Simulation summary

According to r2SCAN, bulk diffusion of Mg in Cu (remark: this method missed its lab check) has a migration energy of the Mg–vacancy pair on Cu sites of 0.77 eV.